Computed values

half-Heusler ZrPdSn | PBEsol on HSE06 bands with spin–orbit coupling | electron mobility at 300 K (mean over directions) 238.6 cm²/(V s) | hole mobility at 300 K (mean over directions) 121.3 cm²/(V s)
Cs2ZrF6 [P-3m1] | HSE06 | calculated band gap 9.15 eV
RbMgInF4 [I4mm, No. 107] | rev-vdW-DF2 | formation energy -2.83 eV/atom
SrMgAu2Ga2 [P-3m1, No. 164] | LDA (VWN) | density of states within about 0.2 eV of the Fermi level 0.359 states/eV per atom